crystal; space group; system; functional; result
tetragonal BiNa₄Cs₅; P4/m; wavelength: 555, thickness: 200; r2SCAN+rVV10, from the optical spectrum; plasma energy of the free electrons 1.29 eV
orthorhombic NiV₃B₅; Cmcm; -; DFT-r2SCAN; resistivity at 300 K of a square wire 8 nm wide in r2SCAN 25.9 μΩ cm
monoclinic SnNiAg₂O₄; P2/m; -; r2SCAN+U; theoretical least direct gap 0.95 eV
hexagonal CuErO₂; P6₃/mmc; -; r2SCAN+U, harmonic; "lowest optical phonon at Γ (negative if imaginary) by r2SCAN+U 28 cm⁻¹; highest phonon at Γ without the LO shift by r2SCAN+U 734 cm⁻¹; lowest phonon among the waves that double the cell (negative if imaginary) by r2SCAN+U 19 cm⁻¹; most imaginary phonon (negative, or 0 if there is none) by r2SCAN+U 0 cm⁻¹; top of the phonon spectrum by r2SCAN+U 734 cm⁻¹; mean phonon frequency by r2SCAN+U 296 cm⁻¹"